Calculated properties

splitting of chemisorbed CH<sub>3</sub>CH<sub>2</sub>CH<sub>2</sub>CH<sub>2</sub> into adsorbed CH<sub>3</sub>CH<sub>2</sub>CH<sub>2</sub>CH and a hydrogen adatom on Si-terminated NbSi<sub>2</sub>(10-12) by optB88-vdW//rev-vdW-DF2 (remark: the same calculation in rev-vdW-DF2 missed its lab check; the barrier may be too low, as DFT didn't follow the whole path) -> forward barrier E<sub>a</sub>,fwd, referenced to the adsorbed reactant 0.92 eV
metal-insulator-metal stack of monoclinic (010) HfO<sub>2</sub> with (001) TiN electrodes and an additional oxygen dose of 3.7 × 10¹⁴ atoms/cm², Ti atom (bonded to 1 H at 1.92 Å and 5 N at 1.99 to 2.16 Å; bonded to the added H; 2.1 Å into the electrode from the electrode's outer plane) at interstitial H (2.7 Å into the electrode from the electrode's outer plane) in a stack by PBEsol ΔSCF on r²SCAN geometries (remark: atoms' shifts narrowly missed their lab check; one small model of the interface) -> Ti 2p chemical shift relative to the same atom in the absence of the defect -0.19 eV, initial-state contribution to the Ti 2p core-level shift relative to the same atom without the defect -0.19 eV, final-state component of the Ti 2p CLS vs. the same atom in the defect-free cell 0.00 eV
CH<sub>3</sub>CH(CH)CH<sub>3</sub>/NiAl(110) with mixed Al/Ni termination by rev-vdW-DF2 -> Bader net charge Q<sub>ads</sub> -0.88 e, ΔΦ<sub>ads</sub> at an area of 0.94 nm² per adsorbate -0.40 eV, maximum harmonic vibrational wavenumber of the adsorbate 3003 cm^-1
polar o-HfO<sub>2</sub> with 12.5% of the cations replaced by Al and 3.12% of the O sites left vacant as compensation, stress-free, one quasi-random Hf28Al4O62 cell by HSE06 hybrid DFT (remark: a more distorted form of the stress-free polar phase is lower) -> average low-frequency dielectric constant at constant strain 23.4, clamped static relative permittivity along a (long axis) 18.7, κ along b (static, fixed strain) 23.4, clamped static relative permittivity along the polar axis c 28.3
gas-phase reaction BMe2(NHiPr) → BHMe2 + HN=CMe2 by r²SCAN-D4//PBE0-D3(BJ) (remark: not checked against measurements; the saddle lies below the separated products) -> enthalpy of activation at 298 K (one step) 205.9 kJ mol⁻¹
SiO<sub>2</sub> on polar-face GaN, O atom (bonded to 2 Si at 1.63 to 1.65 Å with an angle of 140°; 3.2 Å from the defect's centre; 2.3 Å into the amorphous SiO2 from the interface at the Ga face (0001) of GaN) at an O vacancy (charge 0; 4.4 Å into the amorphous SiO2 from the interface at the Ga face (0001) of GaN) in a stack by HSE06 hybrid DFT (remark: one small model of the interface) -> O IAO charge (ground state) -0.91 e
clean TiN(100), reaction Ru(EtCp)2 → C14H17Ru* + H* (by C-H scission, on the surface's metal atoms; Ru(EtCp)2 = bis(ethylcyclopentadienyl)ruthenium), 1.16 nm² cell, gas at 10 Pa by transition-state theory on optB88-vdW//r²SCAN+rVV10 (remark: r2SCAN+rVV10 missed its lab check on sticking probabilities; crowded by its periodic images; its electronic state is in doubt) -> Arrhenius activation energy E<sub>a</sub> with the adsorbed state as initial state, T = 250 °C 1.14 eV, lg(k/s⁻¹) for the reaction starting from the adsorbed state, 250 °C 2.2
unmodified gold (111), ordered monolayer of the thiol C7H8S (R-SH → RS* + ½ H2, R = benzyl), 3.92 molecules per nm², 2 per cell by rev-vdW-DF2 (remark: this kind of calculation missed its lab check; without the metal adatoms that real thiolates bind; such changes were mostly too negative; without the herringbone reconstruction) -> ΔWF upon coating -1.27 eV